Computed values

Formula; System; Theory; Remark; Solution energy (taking up bixbyite Lu2O3 and giving off monoclinic HfO2) [eV per Lu]
unsupported (001) nanosheet comprising 6 cationic layers of orthorhombic Pca21-HfO2; polar c axis, 1×2 cell, 2 OH⁻ on the P+ face and 2 H⁺ on the P− face, 2 Lu_Hf + 1 V_O per 52 Å² cell, Lu in the outermost cation layer of the P+ face; r²SCAN on r²SCAN+rVV10 geometries; "not checked against measurements; includes a lasting rearrangement of the host"; -0.057